Calculated properties

[DFT-LDA] CoSb₂O₆ (P-31m): formation energy = -1.46 eV/atom
[PBEsol+D3(BJ)] In6TeSe2S3 (P3m1) (remark: doubtful: it includes the strain energy of another functional's geometry): formation energy = -0.44 eV/atom
[HSE06 hybrid DFT] GaFePdHf (F-43m) (remark: not the ground state): formation energy = -0.43 eV/atom
[MACE-MPA-0 (machine-learned potential)] GaIr₃C (Pm-3m): formation energy = 0.22 eV/atom
[r2SCAN meta-GGA] TiAl₂BaO₆ (R-3): formation energy = -3.33 eV/atom
[DFT (PBEsol)] Al₄NAsSb₂ (P3m1): formation energy = -0.11 eV/atom
[DFT (PBEsol)] K₂Ge₂Br₄ICl (Pm): formation energy = -1.15 eV/atom
[TM] Al₂Ni₄NbSc (P-6m2): formation energy = -0.48 eV/atom